A substitutional sulfur impurity at the nitrogen site in Si2CN4 [Aea2] (on the 8b site with 1 C neighbours at a mean 1.21 Å) was studied in DD-RSH-CAM, where its minimum S–C interatomic distance in charge state -1 equals 1.81 Å and its distance of the S atom from the lattice site, charge -1 equals 0.36 Å.